Li6AcSb3 (R-3m); r2SCAN+rVV10; shear modulus: 30 GPa; Young's modulus: 72 GPa
Cs2Hf4Ti3C14Te6Se6 (P3, #143); r2SCAN+rVV10; volume: 22.9 Å³/atom
RbBaPdTaO6 (F-43m, #216); r2SCAN+rVV10; density: 7.82 g/cm³; energy above competing phases: 72 meV/atom; cohesive energy: 5.55 eV/atom
LaMn2SiN (Cmcm, #63); r2SCAN meta-GGA; shear modulus: 73 GPa; Young's modulus: 176 GPa